Computed values

Q: What does PBE give for CdZn$_{3}$O$_{4}$ (P3m1, no. 156)?
A: The lattice constant a is 3.349 Å, the lattice constant c is 11.03 Å, the density is 5.773 g/cm³, the mean distance to the nearest neighbour is 2.015 Å and the shortest distance between two atoms is 1.972 Å.

Q: What does PBEsol give for GeSi$_{5}$N$_{8}$ (F-43m, no. 216)?
A: The lattice constant a is 7.821 Å.

Task: estimate the r2SCAN result for wurtzite MgTe (P6$_{3}$mc, no. 186).
Answer: lattice constant a 4.573 Å and lattice constant c 7.452 Å
Measurements on MgTe (P63mc) find a = 4.54, c = 7.39 Å (wurtzite, 298 K).

Q: What does PBE give for an iodine-for-tellurium substitution (ITe) in NiAs-type ZrTe (1 in every 18 substituted)?
A: The lattice constant a is 3.748 Å, the lattice constant c is 7.937 Å, the mean distance from the doped site to its 6 nearest neighbours is 2.976 Å and the change in volume per atom is 0.099 %.